Simulation summary

| formula | space group | system | method | remark | result |
|---|---|---|---|---|---|
| t-phase (P42/nmc) HfO$_{2}$ with an uncompensated O-vacancy concentration of 1.56% of O sites | - | stress-free, Hf32O63 cell | GGA-PBEsol | the same calculation in r2SCAN+rVV10 missed its lab check; functionals disagree widely | mean static permittivity (at fixed strain) 85.4; lowest principal static permittivity (at fixed strain) 18.1; middle principal static permittivity (at fixed strain) 115.4; highest principal static permittivity (at fixed strain) 122.8 |
| Al(C$_{2}$H$_{5}$)Cl(ads) → AlCl(ads) + C$_{2}$H$_{5}$(ads) on mixed-terminated (Al/Ni) NiAl(110) | - | - | rev-vdW-DF2 | this method puts whole depositions too far uphill | reaction energy (each species adsorbed separately) 0.60 eV |
| amorphous mixed oxide of indium, gallium and zinc in the atomic proportions 1:2:1 | - | O atom (bonded to 1 In, 1 Ga and 2 Zn at 1.82 to 2.30 Å), defect-free, quenched sample 2 | r²SCAN | such values missed their lab check; a learned potential made the glass | quadrupole coupling C_Q of ¹⁷O -3.43 MHz; field-gradient asymmetry η 0.68 |
| bare W(110) | - | bis(cyclopentadienyl)dihydridomolybdenum adsorbed, 1.13 nm² cell | r²SCAN+rVV10 | the adsorbed molecule has a nearly broken bond | shortest distance from the molecule's Mo to the surface's W 2.56 Å; shortest distance from the molecule's C to the surface's W 2.13 Å; shortest distance from the molecule's H to the surface's W 1.91 Å; elongation of the molecule's most stretched Mo-C bond on adsorption 105 %; net Bader charge of the adsorbed molecule -1.54 e |
| one K atom on free-standing pristine monolayer 1H-WSe2 | - | - | rev-vdW-DF2 on r²SCAN+rVV10 geometries | not checked against measurements | barrier to pass through the sheet from where it lands 8.25 eV |
| superlattice of alternating rutile TiO$_{2}$ and ZrO$_{2}$ layers in the (101) orientation | - | 1 and 1 cation planes in turn, stress-free, space group Pc, the ideal rutile cell's axes, single domain at 0 K and fixed strain | GGA-PBEsol | the same calculation in r2SCAN+rVV10 missed its lab check; the cell is polar, so this may be a frozen ferroelectric's response; undoped rutile TiO2 comes out much too soft | lowest principal static permittivity 38.6; middle principal static permittivity 48.5; highest principal static permittivity 66.7 |
| Ge–Zr pair (neutral atoms, isolated) | - | lowest electronic state found, head-on collision, by centre-of-mass energy | scalar-relativistic ωB97M-V | not checked against measurements | distance of closest approach (at 1000 eV) 0.615 Å; distance of closest approach (at 3000 eV) 0.4354 Å |
| PtBr$_{2}$(CO)⁺ → CO⁺ + PtBr$_{2}$ (gas phase) | - | - | ωB97M-V//ωB97X-D3(BJ) | not checked against measurements | dissociation energy at 0 K 6.26 eV |
| gallium(III) arsenide | F$\bar{4}$3m | ordered alloy formed by replacing 1 out of every 4 As atoms with Sb, neutral Ga4As3Sb cell of symmetry P-43m, in tension along [111], other stresses relaxed | r²SCAN | - | transverse strain (perpendicular to the load and to [1-10], at 1% tensile strain) -0.2 %; transverse strain (perpendicular to the load and to [1-10], at 2.5% tensile strain) -0.4 %; transverse strain (perpendicular to the load and to [1-10], at 5% tensile strain) -0.7 %; transverse strain (perpendicular to the load and to [1-10], at 7.5% tensile strain) -1.0 %; transverse strain (perpendicular to the load and to [1-10], at 10% tensile strain) -1.2 %; transverse strain (perpendicular to the load and to [1-10], at 12.5% tensile strain) -1.4 % |
| gaseous BiFCl2 | - | - | PBE0-D3(BJ) | - | dipole moment 4.16 D; HOMO energy -9.05 eV; computed HOMO-LUMO gap 6.92 eV; zero-point energy 9.9 kJ/mol; standard entropy at 298 K 347 J/(mol K); harmonic wavenumber of the strongest infrared band 575 cm-1 |
| diamond cubic silicon | - | complex formed by substitutional Ga and the vacancy, net spin 0 μB at charge +1 and 1 μB at charge 0 | HSE | - | transition level above valence band (+1/0) 0.26 eV; transition level below conduction band (+1/0) 0.88 eV |
| titanium disilicide | Fddd | freestanding 0.64 nm (001) film, with a the shortest axis and c the longest, 3 atomic layers, with 5.1 O atoms/nm² adsorbed in an ordered layer on the top face | RPBE on rescaled r²SCAN geometries | not checked against measurements | adsorption energy per O atom (against ½ O2, negative if bound, without zero-point energy) -3.30 eV |
| cyclo[C(CHC)CCHCHCH]* + * → cyclo[C(CHC)CCCHCH]* + H* over Ru(0001) | - | - | harmonic transition-state theory on rev-vdW-DF2 | this method missed its lab check on barriers | log10 of the forward rate constant in s⁻¹ (200 °C) 6.9; log10 of the forward rate constant in s⁻¹ (300 °C) 7.9; log10 of the forward rate constant in s⁻¹ (400 °C) 8.7; log10 of the backward rate constant in s⁻¹ (300 °C, per site at unit coverages) 7.9 |
| amorphous TiO$_{2}$ with 4.1 OH per 100 Å² of surface | - | tetrakis(dimethylamido)hafnium adsorbed on a full inhibitor layer of ethanol (bound by EtOH + OH* → C2H5O* + H2O; 4.1 per nm²), less one molecule per cell,, 1.46 nm² cell, gas at 10 Pa | transition-state theory on HSE06-D3(BJ)//r²SCAN+rVV10 | not checked against measurements; one patch of a glass that a learned potential made; with estimated vibrations | log10 of the equilibrium fractional coverage by the intact molecule, ignoring reactions (250 °C) -2.8 |
| free-standing ZrO$_{2}$ slab (parent phase: antipolar orthorhombic Pbca, orientation: (010), cation layers: 6) | - | indexed on a 10.1 × 5.3 × 5.1 Å cell, at +1.5% biaxial strain, bare | r²SCAN+rVV10 | this method missed its lab check | change from the bulk in the spacing between cation layers 1 and 2 (counted from the surface, mean of both faces) -4.0 %; change from the bulk in the spacing between cation layers 2 and 3 (counted from the surface, mean of both faces) 0.5 %; change from the bulk in the spacing between cation layers 3 and 4 (counted from the surface, mean of both faces) 0.4 % |
| amorphous Ga$_{2}$O$_{3}$ | - | 12 O atoms (those within 4 Å of the defect) at an O vacancy (charge 0; the missing O was bonded to 3 Ga; nearest metals Ga at 1.3 Å, Ga at 1.7 Å, Ga at 3.0 Å, Ga at 3.2 Å and Ga at 3.3 Å) | r²SCAN | not checked against measurements; a learned potential made the glass; includes a lasting rearrangement of the glass | mean initial-state O 1s binding-energy shift (relative to the same atoms without the defect) 0.14 eV |
| the aqueous cleavage of the In-O bond of In(OH)F(H2O)-OIn(OH)2(H2O) (a cluster model of In2O3) by F⁻ | - | 3 further explicit waters, etchant at 1 mol/L, a path on which the metal first binds the new group | ωB97M-V/C-PCM//B3LYP-D4 | this method missed its lab check; rough, as its top isn't a saddle; the metal has fewer neighbors than in many solids, so may react far more easily than its film; the metal may hold too few waters; ωB97M-V's barriers on metals are below measured ones; forms with a further bridge, which can be much lower, were left out | Gibbs energy barrier at 25 °C (largest rise from the reactants or any minimum reached first) 47.2 kJ/mol; log10 of the Eyring rate per bond in s⁻¹ (25 °C, 1 mol/L of etchant) 4.5 |
| methylated amorphous SiO$_{2}$ with 2.8 Si-CH$_{3}$/nm² and 1.4 OH/nm² (model of SiOCH) | - | reaction O-H* + Si(OH)(OtBu)3 → O-Si(OH)(OtBu)2* + tBuOH (Si(OH)(OtBu)3 = tris(tert-butoxy)(hydroxy)silane), 1.45 nm² cell, gas at 10 Pa | transition-state theory on ωB97M-V//r²SCAN+rVV10 | r2SCAN+rVV10 missed its lab check on sticking probabilities; one patch of a glass that a learned potential made; the slab may have a lower form | Arrhenius activation energy of the reaction from the adsorbed state (250 °C) 1.15 eV; log10 of the rate constant of the reaction from the adsorbed state in s⁻¹ (250 °C) 0.7; log10 of the reverse rate constant in s⁻¹ (250 °C) 0.2; log10 of the reaction probability per collision (250 °C) -9.2 |
| amorphous mixed oxide of indium, gallium and zinc in the atomic proportions 5:1:6 | - | O atom (bonded to 3 In and 1 Zn; 3.88 Å from the defect) at interstitial H (charge -1; as H on metal; nearest metals In at 1.9 Å, Zn at 1.9 Å, Zn at 2.4 Å, In at 2.5 Å and Ga at 3.2 Å) | r²SCAN | such values missed their lab check; a learned potential made the glass; usually not the lowest form at this charge | quadrupole coupling C_Q of ¹⁷O -1.73 MHz; field-gradient asymmetry η 0.81 |
| gas-phase reaction Ir(Me-amd)3 + H2O → Ir(OH)(Me-amd)2 + HMe-amd | - | Me-amd: N,N'-dimethylacetamidinato | ωB97M(2)//PBE0-D3(BJ) | not checked against measurements; the saddle lies below the separated products; the barrier from the reactants' complex may be much higher | activation enthalpy at 298 K (one step, from separated reactants) 57.2 kJ/mol |
| gaseous CF2Br | - | name: bromodifluoromethyl radical | ωB97X-D3(BJ) | - | harmonic wavenumber (mode 1 of 6 in ascending order) 315 cm-1; harmonic wavenumber (mode 2 of 6 in ascending order) 340 cm-1; harmonic wavenumber (mode 3 of 6 in ascending order) 580 cm-1; harmonic wavenumber (mode 4 of 6 in ascending order) 694 cm-1; harmonic wavenumber (mode 5 of 6 in ascending order) 1183 cm-1; harmonic wavenumber (mode 6 of 6 in ascending order) 1240 cm-1 |
| (21$\bar{3}$4) twin boundary in hcp titanium | - | - | r²SCAN | not checked against measurements; r2SCAN puts another bulk phase lower; the boundary is a wide layer | work of separation to the crystal's plain, relaxed faces 3.43 J/m² |
| bare RuAl(110) surface | - | C atom (bonded to H and 2 C, and to Ru of the surface; one of 2 alike) of intact adsorbed Pt(MeCp)Me3, coverage 1.00 per nm² | PBEsol ΔSCF on r²SCAN+rVV10 geometries | not checked against measurements; partly dissociated, with a bond stretched by over 18%; at best metastable, as a reacted form is lower | core-level C 1s binding-energy shift (relative to C bonded to H, 2 C and Pt in gaseous Pt(MeCp)Me3, 1.41, 1.43 and 2.33 Å from its heavy neighbours, after adding the adsorbate-free surface's work function) -1.64 eV |
| clean (001) face of HfO$_{2}$ in the monoclinic phase | - | C atom (in C5H7O2; bonded to 3 H and C; one of 2 alike) of reacted acetylacetone (enol) (split into C5H7O2 (on Hf) and H (on O)), coverage 0.95 per nm² | r²SCAN on r²SCAN+rVV10 geometries | the surface is metastable, as it has a lower form; other products may be lower | Bader charge of C (ground state) -0.08 e; Bader charge of C (with the core hole, counting its charge) -1.18 e; adsorbate's gain of Bader electrons with the core hole (which overstates the charge transfer) 0.13; range of the initial-state C 1s shifts over the like atoms (highest less lowest) 0.19 eV |
| amorphous Al$_{2}$O$_{3}$ with 7.2 OH per 100 Å² of surface | - | (dimethylamino)trimethylsilane adsorbed, 1.11 nm² cell | transition-state theory on optB88-vdW//r²SCAN+rVV10 | not checked against measurements; one patch of a glass that a learned potential made; the slab has a lower form | Arrhenius activation energy of molecular desorption (250 °C) 1.12 eV; log10 of the rate constant of molecular desorption in s⁻¹ (150 °C) 6.8; log10 of the rate constant of molecular desorption in s⁻¹ (250 °C) 9.4; log10 of the rate constant of molecular desorption in s⁻¹ (350 °C) 11.1; log10 of the rate constant of molecular desorption in s⁻¹ (450 °C) 12.3 |
| wurtzite ZnO with 4.17% of the anions replaced by S | - | stress-free, Zn48O46S2 cell, single domain | r²SCAN+rVV10 | not checked against measurements | piezoelectric constant e33 1.30 C/m²; piezoelectric constant e31 -0.64 C/m²; piezoelectric constant e15 -0.51 C/m²; piezoelectric constant e31,f of a clamped film -1.31 C/m² |
| o-phase Hf$_{0.5}$Zr$_{0.5}$O$_{2}$(100) on an amorphous SiO$_{2}$ layer | - | Zr atom (bonded to 6 O at 2.01 to 2.53 Å; 2.0 Å from the defect's centre; 3.7 Å into the orthorhombic Hf0.5Zr0.5O2 from the interface) at an O vacancy (charge 0; 3.0 Å into the orthorhombic Hf0.5Zr0.5O2 from the interface) in a stack | HSE | one small model of the interface; the alloy is an ordered stand-in | intrinsic-atomic-orbital (IAO) charge of Zr (ground state) 1.27 e |
| oxygen-deficient Al-doped rutile TiO$_{2}$ (2 Ti-site Al and 1 O vacancy in 8 f.u.) | - | lowest arrangement found, (101) film clamped to the lattice of SnO2, space group P1 | r²SCAN+rVV10 | not checked against measurements | mean bond length of Al 1.899 Å; shortest bond of Al 1.775 Å; effective coordination number of Al 5.2; largest displacement of Al from its ideal site 0.29 Å; mean bond length of Ti 1.928 Å; shortest bond of Ti 1.742 Å |
| excess Cu atom in non-crystalline TaN | - | relaxed from the largest voids, mean over sites | RPBE on r²SCAN geometries | not checked against measurements; a learned potential made the glass | solution energy (against bulk Cu) 1.17 eV |
| GaAs (F-43m) with Si on 3.7% of the As sites (8.1×10²⁰ cm⁻³) | - | periodic array of neutral dopants, at the undoped r2SCAN lattice, no spin-orbit coupling | HSE06 on r²SCAN geometries | not checked against measurements | Fermi level below the valence band edge (undoped host with as many holes in rigid bands) 0.255 eV; density of states at the Fermi level (undoped host with as many holes in rigid bands) 5e+21 per eV per cm³ |
| layer of atomic N on the Pt(111) surface | - | 4.2 N atoms/nm² | rev-vdW-DF2 | this method missed its lab check on pure metals; metastable, as a structure with two adatoms bonded lies lower | mean adsorption energy per N atom (N taken from gaseous NH3 minus 3/2 H2, negative if exothermic) 1.24 eV |
| (110) surface of niobium carrying 3.3 Br per nm² on the terrace | - | etch step *NbBr + *Br → NbBr2(g) (the Nb is an adatom, and takes Br from the terrace), 1.23 nm² cell | r²SCAN+rVV10 | - | Nb-Br distance at the transition state (a bond that the reaction forms) 3.58 Å; Nb-Br distance at the transition state (a bond that the reaction breaks, shortest of 3) 2.68 Å; Nb-Br distance at the transition state (a bond that the reaction breaks, longest of 3) 3.00 Å; lower bound on the transition state's imaginary frequency 39 cm-1 |